S on N's site next to Zr on Al's site in wurtzite AlN [P63mc] (charge 0, spin 1, about C3v symmetry, nucleus: Al with 3 N at 1.85 to 1.87 Å and 1 S at 2.19 Å, 3.77 Å from the atom with the most spin, mean of 3 alike) was studied in HSE06, where its ²⁷Al nuclear quadrupole coupling constant (NQCC) equals 9.69 MHz, its η_EFG equals 0.27, its spin-up minus spin-down electron count in the atom's Voronoi cell equals 0.024 electrons, its l = 0 projected spin population in the atom's PAW sphere equals 0.004 electrons, its spin-up minus spin-down p occupation in the atom's PAW sphere equals 0.007 electrons and its atomic d spin population ρd (PAW sphere) equals 0.002 electrons.
Mo on the Al site (MoAl) in corundum (alumina) (charge +1, spin 1, about C1 symmetry, nucleus: Al with 6 O at 1.85 to 1.97 Å, 3.28 Å from the atom with the most spin) was studied in PBEsol on HSE06 geometries, where its ²⁷Al nuclear quadrupole coupling constant (NQCC) equals 1.70 MHz and its spin-up minus spin-down electron count in the atom's Voronoi cell equals 0.007 electrons.